Computed values

With transition-state theory with Eckart tunneling on ωB97M-V//ωB97X-D3(BJ), we obtain for the homogeneous gas reaction in which SiBr₄ and AlI₃ swap ligands to yield SiBr₃I and AlBrI₂ (remark: not checked against measurements) a log10 of the rate constant in cm³ molecule⁻¹ s⁻¹ (100 °C, high-pressure limit) of -25.7, a log10 of the rate constant in cm³ molecule⁻¹ s⁻¹ (200 °C, high-pressure limit) of -23.6, a log10 of the rate constant in cm³ molecule⁻¹ s⁻¹ (300 °C, high-pressure limit) of -22.2 and a log10 of the rate constant in cm³ molecule⁻¹ s⁻¹ (400 °C, high-pressure limit) of -21.1.

Calculations on the homogeneous gas reaction in which ZrH₂Cl₂ and SiH₄ swap ligands to yield ZrH₃Cl and SiH₃Cl with transition-state theory with Eckart tunneling on ωB97M-V//ωB97X-D3(BJ) (remark: not checked against measurements) yield a log10 of the rate constant in cm³ molecule⁻¹ s⁻¹ (100 °C, high-pressure limit) of -28.4, a log10 of the rate constant in cm³ molecule⁻¹ s⁻¹ (200 °C, high-pressure limit) of -25.2, a log10 of the rate constant in cm³ molecule⁻¹ s⁻¹ (300 °C, high-pressure limit) of -23.2 and a log10 of the rate constant in cm³ molecule⁻¹ s⁻¹ (400 °C, high-pressure limit) of -21.7.

With transition-state theory with Eckart tunneling on r²SCAN-D4//ωB97X-D3(BJ), we obtain for the homogeneous gas reaction in which HfH₂(CH₃O)₂ and SiH₄ swap ligands to yield HfH₃(CH₃O) and SiH₃OCH₃ (remark: not checked against measurements) a log10 of the rate constant in cm³ molecule⁻¹ s⁻¹ (100 °C, high-pressure limit) of -26.9, a log10 of the rate constant in cm³ molecule⁻¹ s⁻¹ (200 °C, high-pressure limit) of -23.0, a log10 of the rate constant in cm³ molecule⁻¹ s⁻¹ (300 °C, high-pressure limit) of -20.5 and a log10 of the rate constant in cm³ molecule⁻¹ s⁻¹ (400 °C, high-pressure limit) of -19.0.

Calculations on vapor-phase SiF₂ insertion into a bond of VCl₄ producing V(SiClF₂)Cl₃ with transition-state theory with Eckart tunneling on CCSD(T)//ωB97X-D3(BJ) (remark: the same calculation in ωB97M-V missed its lab check on rates; overstated, as the saddle lies below the reactants; may be far slower at low pressure; its basis overbinds saddles with such heavy atoms, so the barrier is probably too low) yield a log10 of the rate constant in cm³ molecule⁻¹ s⁻¹ (100 °C, high-pressure limit) of -13.9, a log10 of the rate constant in cm³ molecule⁻¹ s⁻¹ (200 °C, high-pressure limit) of -13.9, a log10 of the rate constant in cm³ molecule⁻¹ s⁻¹ (300 °C, high-pressure limit) of -13.8 and a log10 of the rate constant in cm³ molecule⁻¹ s⁻¹ (400 °C, high-pressure limit) of -13.8.